Q: What does r2SCAN give for CsNa2BaH5 in C2?
A: The formation energy per atom is -0.37 eV atom⁻¹.

Q: What does r2SCAN+rVV10 give for Zr2InKO6 in No. 2?
A: The formation energy per atom is -2.94 eV atom⁻¹.

Q: What does r2SCAN give for IrHoSi in No. 62?
A: The formation energy per atom is -1.17 eV atom⁻¹.

Task: estimate the r2SCAN+rVV10 result for KLuS2 (potassium lutetium sulfide) in No. 166.
Answer: formation energy per atom -2.16 eV atom⁻¹

Q: What does r2SCAN give for Sn2ZrO6 in No. 60?
A: The formation energy per atom is -2.46 eV atom⁻¹.

Task: estimate the r2SCAN result for GaAuPt2 in No. 123.
Answer: formation energy per atom -0.39 eV atom⁻¹

Task: estimate the r2SCAN+rVV10 result for SnPtAc in No. 194.
Answer: formation energy per atom -1.05 eV atom⁻¹

Q: What does PBE give for SrAgGe in P63/mmc?
A: The formation energy per atom is -0.42 eV atom⁻¹.

Q: What does r2SCAN give for Ga3W2Zr3B in No. 193?
A: The formation energy per atom is -0.52 eV atom⁻¹.

Task: estimate the r2SCAN result for Ir2ErSi2 in No. 139.
Answer: formation energy per atom -1.18 eV atom⁻¹

Task: estimate the r2SCAN+rVV10 result for Ca2AsI in No. 166.
Answer: formation energy per atom -1.65 eV atom⁻¹

Q: What does r2SCAN give for Ni6Sn2GeSi in P-6m2?
A: The formation energy per atom is -0.30 eV atom⁻¹.

Q: What does r2SCAN+rVV10 give for AlLiCs2Cl6 in No. 164?
A: The formation energy per atom is -2.20 eV atom⁻¹.

Task: estimate the r2SCAN result for MnIr2Ge in No. 225.
Answer: formation energy per atom -0.31 eV atom⁻¹

Task: estimate the r2SCAN result for Mo2GdSbO9 in No. 15.
Answer: formation energy per atom -2.37 eV atom⁻¹

Q: What does r2SCAN+rVV10 give for Cs3BiTe4 in P1?
A: The formation energy per atom is -0.84 eV atom⁻¹.